Simulation summary

pristine Cu(111), C atom (in CO; bonded to O, and to 3 Cu of the surface) of reacted Fe(CO)5 (split into C4FeO4 (on Cu) and CO (on Cu)), coverage 1.14 × 10¹⁴ cm⁻²
functional: PBEsol ΔSCF on r2SCAN+rVV10 geometries
remark: not checked against measurements; other products may be lower
core-level C 1s binding-energy shift (relative to C bonded to O and Fe in gaseous Fe(CO)5, a mean over 5 such atoms, after adding the adsorbate-free surface's work function): -3.25 eV

clean (110)-oriented RuAl surface, C atom (bonded to 3 H and Si; one of 3 alike) of intact adsorbed SiMe3(OMe), coverage 1.00 × 10¹⁴ cm⁻²
functional: r2SCAN ΔSCF on r2SCAN+rVV10 geometries
remark: not checked against measurements; at best metastable, as a reacted form is lower; the hole is probably overscreened in this small cell; a charge-transfer final state, so the main line may lie higher
core-level C 1s binding-energy shift (relative to C bonded to 3 H and Si in gaseous SiMe3(OMe), after adding the adsorbate-free surface's work function): 0.24 eV

pristine W(110), C atom (bonded to 3 H and C; 2.8 Å above the adsorbate-free surface's top heavy atom) of intact adsorbed ZnEt2, coverage 0.88 × 10¹⁴ cm⁻²
functional: r2SCAN ΔSCF on r2SCAN+rVV10 geometries
remark: not checked against measurements; at best metastable, as a reacted form is lower
core-level C 1s binding-energy shift (relative to C bonded to 3 H and C in gaseous ZnEt2, after adding the adsorbate-free surface's work function): -1.07 eV
initial-state part of the C 1s shift (relative to C bonded to 3 H and C in gaseous ZnEt2, after adding the adsorbate-free surface's work function): 1.68 eV
final-state (screening) part of the C 1s shift (relative to C bonded to 3 H and C in gaseous ZnEt2, after adding the adsorbate-free surface's work function): -2.75 eV

Si0.5Ge0.5(100)-(2×1), with one H on each dimer atom, C atom (in C6H18N3Sn; bonded to 3 H and N; one of 6 alike) of the adsorbed product of the step Si-H* + Sn(NMe2)4 → Si-Sn(NMe2)3* + HNMe2, coverage 0.82 per nm²
functional: PBEsol ΔSCF on r2SCAN+rVV10 geometries
remark: not checked against measurements; one random arrangement of the alloy; the product may have lower forms
core-level C 1s binding-energy shift (relative to C bonded to 3 H and N in gaseous Sn(NMe2)4): -1.14 eV

pristine Co(0001), C atom (bonded to 2 H, C and Ga; C-C 1.52 Å, C-Ga 2.00 Å) of intact adsorbed GaEt3, coverage 1.19 × 10¹⁴ cm⁻²
functional: PBEsol ΔSCF on r2SCAN+rVV10 geometries
remark: not checked against measurements; at best metastable, as a reacted form is lower
core-level C 1s binding-energy shift (relative to C bonded to 2 H, C and Ga in gaseous GaEt3, after adding the adsorbate-free surface's work function): -1.19 eV

amorphous SiO2 with 4.1 OH per nm², C atom (in C4H13N2Si; bonded to 3 H and N; one of 4 alike) of the adsorbed product of the step O-H* + SiH(NMe2)3 → O-SiH(NMe2)2* + HNMe2, coverage 0.69 per nm²
functional: HSE06 ΔSCF on r2SCAN+rVV10 geometries
remark: not checked against measurements; one small patch, and a learned potential made the glass; the surface is metastable, as it has a lower form; the product may have lower forms
core-level C 1s binding-energy shift (relative to C bonded to 3 H and N in gaseous SiH(NMe2)3): 0.17 eV

amorphous Al2O3 with 7.2 OH per nm², C atom (in a molecule with no bond to the surface; bonded to H, 2 C and Mo; one of 12 alike) of intact adsorbed Mo(C6H6)2, coverage 0.90 per nm²
functional: r2SCAN ΔSCF on r2SCAN+rVV10 geometries
remark: not checked against measurements; one small patch, and a learned potential made the glass; the surface is metastable, as it has a lower form
core-level C 1s binding-energy shift (relative to C bonded to H, 2 C and Mo in gaseous Mo(C6H6)2): -0.70 eV
initial-state part of the C 1s shift (relative to C bonded to H, 2 C and Mo in gaseous Mo(C6H6)2): 0.12 eV
final-state (screening) part of the C 1s shift (relative to C bonded to H, 2 C and Mo in gaseous Mo(C6H6)2): -0.82 eV

SnO2(110) (rutile, clean surface), C atom (in C2H3O2; bonded to 2 O and C) of reacted acetic acid (split into C2H3O2 (on Sn) and H (on O)), coverage 0.78 × 10¹⁴ cm⁻²
functional: r2SCAN ΔSCF on r2SCAN+rVV10 geometries
remark: not checked against measurements; other products may be lower; less sure, as electrons probably drifted into a level that the hole pulls down
core-level C 1s binding-energy shift (relative to C bonded to 2 O and C in gaseous AcOH): 0.02 eV
final-state (screening) part of the C 1s shift (relative to C bonded to 2 O and C in gaseous AcOH): -1.97 eV

pristine Pt(111), C atom (in CO; bonded to O, and to 2 Pt of the surface) of the adsorbed product of the step CoCp(CO)2 → Co(C5H5)(CO)* + CO*, coverage 0.94 × 10¹⁴ cm⁻²
functional: RPBE ΔSCF on r2SCAN+rVV10 geometries
remark: not checked against measurements; not fully relaxed in its magnetic state; the product may have lower forms
core-level C 1s binding-energy shift (relative to C bonded to O and Co in gaseous CoCp(CO)2, after adding the adsorbate-free surface's work function): -1.05 eV

β-Si3N4(0001) termination carrying 6.0 NH2 + 6.0 NH per nm², C atom (in a molecule with no bond to the surface; bonded to 2 H, C and Ru; one of 2 alike) of intact adsorbed (2,4-dimethylpentadienyl)(ethylcyclopentadienyl)ruthenium, coverage 0.67 × 10¹⁴ cm⁻²
functional: PBEsol ΔSCF on r2SCAN+rVV10 geometries
remark: not checked against measurements
core-level C 1s binding-energy shift (relative to C bonded to 2 H, C and Ru in gaseous Ru(EtCp)(dmpd)): -0.72 eV

OH-terminated m-HfO2(-111) (terminal OH: 2.3 nm⁻², bridging OH: 2.3 nm⁻²), C atom (in C8H13HfO; bonded to H, 2 C and Hf; one of 4 alike) of the adsorbed product of the step O-H* + Hf(MeCp)2Me(OMe) → O-Hf(MeCp)Me(OMe)* + MeCpH, coverage 0.76 × 10¹⁴ cm⁻²
functional: PBEsol ΔSCF on r2SCAN+rVV10 geometries
remark: not checked against measurements; the product may have lower forms
core-level C 1s binding-energy shift (relative to C bonded to H, 2 C and Hf in gaseous Hf(MeCp)2Me(OMe), a mean over 4 such atoms): -0.24 eV

clean (100)-oriented TiN surface, C atom (in C5H5Ni; bonded to H, 2 C and Ni; one of 5 alike) of reacted NiCp2 (split into C5H5Ni (on N) and C5H5 (on Ti)), coverage 0.86 × 10¹⁴ cm⁻²
functional: PBEsol ΔSCF on r2SCAN+rVV10 geometries
remark: not checked against measurements; other products may be lower
core-level C 1s binding-energy shift (relative to C bonded to 4 H in gaseous CH4, after adding the adsorbate-free surface's work function): -3.04 eV